{"formula": "15R-ZnS", "xc": "PBEsol", "energy difference ΔE with respect to the P3m1 phase [meV atom⁻¹]": 0.54}
{"formula": "AgScSe2", "sg": "C2/m, #12", "xc": "SevenNet-l3i5+D3(BJ) (machine-learned potential)", "energy difference ΔE with respect to the P3m1 phase [meV atom⁻¹]": -9.23}
{"formula": "rock-salt MgS", "xc": "vdW-DF3-opt2", "energy difference ΔE with respect to the P3m1 phase [meV atom⁻¹]": -49.62}